First-principles data

We ran ωB97M-V/SMD//B3LYP-D4 with no outer waters on the aqueous species Fe(C<sub>6</sub>H<sub>5</sub>O<sub>2</sub>)(H<sub>2</sub>O)<sub>4</sub>⁺ (octahedral, quintet, ligand bound by 1 phenolic O and 1 phenolic OH, protonated at coordinated phenolic O; ligand, in any protonation state: catecholate) and found that its IAO partial charge of Fe is 1.41 e, its IAO group charge of cat is -0.75 e, its mean IAO partial charge on the H₂O ligands is 0.08 e, its q<sub>IAO</sub>(most positive H) is 0.435 e and its spin population on Fe is 3.77. We ran r2SCAN on r2SCAN+rVV10 geometries on a surface Hf atom (bonded to 7 O; 1.6 Å below the adsorbate-free surface's top heavy atom) beside intact adsorbed SiH2(NMe2)2 on HfO<sub>2</sub>(-111) (monoclinic, hydroxylated, 2.3 terminal OH nm⁻² + 2.3 bridging OH nm⁻²) (at a coverage of 0.76/nm²) (remark: a bond of the surface opens) and found that its ground-state QTAIM charge of Hf is 2.68 e and its q<sub>Bader</sub>(Hf) with the core hole (hole charge included) is 2.83 e.